{"compound": "amorphous SiO2 with 4.1 OH/nm²", "system": "reaction O-[C4H12NSi]* + AlMe2(OiPr) → O-AlMe(OiPr)* + [C4H12NSi]Me (AlMe2(OiPr) = isopropoxodimethylaluminium) at a full inhibitor layer of bis(dimethylamino)dimethylsilane (bound by SiMe2(NMe2)2 + H* → SiC4H12N* + C2H7N; 2.1 per nm²), less one molecule per cell,, surface cell area 1.45 nm², p = 10 Pa", "method": "transition-state theory on ωB97M-V//r2SCAN+rVV10", "remark": "not checked against measurements; one patch of a glass that a learned potential made; the reference layer relaxed to a lower form; the slab has a lower form; with estimated vibrations", "log10 of the net rate per site in s⁻¹, ignoring competing reactions (150 °C)": -13.6, "log10 of the net rate per site in s⁻¹, ignoring competing reactions (250 °C)": -8.9, "log10 of the net rate per site in s⁻¹, ignoring competing reactions (350 °C)": -7.6}
{"compound": "amorphous HfO2 with 6.7 OH/nm²", "system": "reaction O-H* + SiMe2(NMe2)2 → O-SiMe2(NMe2)* + HNMe2 (SiMe2(NMe2)2 = bis(dimethylamino)dimethylsilane), surface cell area 1.19 nm², p = 10 Pa", "method": "transition-state theory on r2SCAN+rVV10", "remark": "this method missed its lab check on sticking probabilities; one patch of a glass that a learned potential made; other bonds change too", "log10 of the net rate per site in s⁻¹, ignoring competing reactions (150 °C)": 0.9, "log10 of the net rate per site in s⁻¹, ignoring competing reactions (250 °C)": -0.2, "log10 of the net rate per site in s⁻¹, ignoring competing reactions (350 °C)": -0.9, "log10 of the net rate per site in s⁻¹, ignoring competing reactions (450 °C)": -1.4}
{"compound": "bare Cu(111)", "system": "reaction HfCl4 → HfCl3* + Cl* at a full inhibitor layer of butyl(dimethylamino)dimethylsilane (bound by SiMe2(nBu)(NMe2) → SiC8H20N* + ½ H2; 1.3 per nm²), 1.48 nm² cell, gas at 10 Pa", "method": "transition-state theory on optB88-vdW//r2SCAN+rVV10", "remark": "not checked against measurements; from a constrained structure, not a true saddle; the product can fall back, so it assumes a further step that takes 1 s; the top may be a constrained point on the way into the layer; with estimated vibrations", "log10 of the net rate per site in s⁻¹, ignoring competing reactions (150 °C)": -5.8, "log10 of the net rate per site in s⁻¹, ignoring competing reactions (250 °C)": -7.0, "log10 of the net rate per site in s⁻¹, ignoring competing reactions (350 °C)": -7.8}
{"compound": "amorphous Al2O3 with 7.2 OH/nm²", "system": "reaction EtSH → SEt* + H* (by S-H scission; EtSH = ethanethiol), surface cell area 1.11 nm², p = 10 Pa", "method": "transition-state theory on r2SCAN+rVV10", "remark": "this method missed its lab check on sticking probabilities; one patch of a glass that a learned potential made; the product can fall back, so it assumes a further step that takes 1 s; the slab has a lower form; with estimated vibrations", "log10 of the net rate per site in s⁻¹, ignoring competing reactions (150 °C)": -11.2, "log10 of the net rate per site in s⁻¹, ignoring competing reactions (250 °C)": -11.7, "log10 of the net rate per site in s⁻¹, ignoring competing reactions (350 °C)": -12.1, "log10 of the net rate per site in s⁻¹, ignoring competing reactions (450 °C)": -12.3}